{"compound": "KBiS2", "space_group": "Imma", "method": "revPBE", "ΔEf [eV/atom]": -0.8}
{"compound": "WTaS3Se", "space_group": "P3m1, no. 156", "method": "PBE+D3(BJ)", "ΔEf [eV/atom]": -0.9}
{"compound": "Cs6ZnSnTe6", "space_group": "Cm", "method": "PET-OMat-S+D3(BJ) (machine-learned potential)", "ΔEf [eV/atom]": -0.8}
{"compound": "La2TiGaO6 (lanthanum titanium gallium oxide)", "space_group": "R-3, no. 148", "method": "PBEsol", "ΔEf [eV/atom]": -3.0}
{"compound": "LaYAl2O6 (lanthanum yttrium aluminum oxide)", "space_group": "P4/mmm, no. 123", "method": "RPBE", "ΔEf [eV/atom]": -3.0}
{"compound": "SrPbTi2O6", "space_group": "I-42m", "method": "r²SCAN", "ΔEf [eV/atom]": -3.0}
{"compound": "niobium diarsenide", "space_group": "I4/mmm, no. 139", "method": "LDA", "ΔEf [eV/atom]": -0.5}
{"compound": "NbVS4 (niobium vanadium sulfide)", "space_group": "P-6m2, no. 187", "method": "SevenNet-0 (machine-learned potential)", "remark": "doubtful: it includes the strain energy of another functional's geometry", "ΔEf [eV/atom]": -0.9}
{"compound": "B1 carborundum", "method": "PW91", "remark": "doubtful: it includes the strain energy of another functional's geometry", "ΔEf [eV/atom]": 0.5, "observed": "SiC (cubic, F-43m): formation enthalpy -66.9 kJ/mol (298 K)"}
{"compound": "SrPt2BiP (strontium platinum bismuth phosphide)", "space_group": "I4mm, no. 107", "method": "LDA", "remark": "doubtful: it includes the strain energy of another functional's geometry", "ΔEf [eV/atom]": -0.6}
{"compound": "ScLa2AlO6 (scandium lanthanum aluminum oxide)", "space_group": "R3, no. 146", "method": "PBE", "ΔEf [eV/atom]": -3.2}
{"compound": "TaSi3C2Ge2", "space_group": "Cm, no. 8", "method": "MACE-MPA-0 (machine-learned potential)", "ΔEf [eV/atom]": 0.1}